[TM] Pb2CdSSe2 [P-3m1]: CBM effective mass = 0.16 m_e
[WC] Al5As3P2 [R3m]: CBM effective mass = 0.31 m_e
[r2SCAN] KRb3Se2 [P-4m2]: CBM effective mass = 0.33 m_e
[PBEsol] Ca3In2O6 [I4/mmm]: CBM effective mass = 0.30 m_e
[AM05] GaO4V [Fd-3m] (remark: doubtful): CBM effective mass = 1.84 m_e
[r²SCAN+SOC] BCu2GaS4 [I-4] (remark: doubtful): CBM effective mass = 0.40 m_e
[r²SCAN+rVV10] Ge3STe2 [Cm]: CBM effective mass = 0.20 m_e
[OFR2] CaSe3Sr2 [P-3m1]: CBM effective mass = 0.39 m_e
[r²SCAN+D3(BJ)] Lu5O9Y [P31m]: CBM effective mass = 0.45 m_e
[vdW-DF] AsCa2Cs2Sb [P4mm]: CBM effective mass = 0.21 m_e
[rev-vdW-DF2] Ca5S3SeTe [Cm] (remark: doubtful): CBM effective mass = 0.40 m_e
[LDA] Li3NaO2 [Pn-3m]: CBM effective mass = 0.57 m_e
[PBEsol] CdCl6InTl [P312] (remark: doubtful): CBM effective mass = 0.70 m_e
[MS1] BiCdK3MgO6 [C2]: CBM effective mass = 0.43 m_e
[PBEsol+D3(BJ)] CsCdGaCl6 [P312]: CBM effective mass = 0.74 m_e
[r²SCAN+D3(BJ)-ATM] Sr2Ag2Se3 [C2/m]: CBM effective mass = 0.18 m_e
[r²SCAN+D3(BJ)-ATM] MgNOY [Pmc21]: CBM effective mass = 0.33 m_e
[HSE06] Tl2SnPbTe3 [Cm]: CBM effective mass = 0.17 m_e
[PBEsol] Br4K2Sn [C2/m]: CBM effective mass = 0.59 m_e
[r²SCAN+rVV10] O5Pt2SSi2 [Cm]: CBM effective mass = 1.07 m_e
[r2SCAN] BeCd3SeTe3 [P3m1]: CBM effective mass = 0.13 m_e
[optB88-vdW] TaBiO5 [P4/n]: CBM effective mass = 0.50 m_e
[r2SCAN] Pb6SSe5 [C2/m] (remark: doubtful): CBM effective mass = 0.15 m_e
[HISS] Mg4SSeTe2 [Pm]: CBM effective mass = 0.25 m_e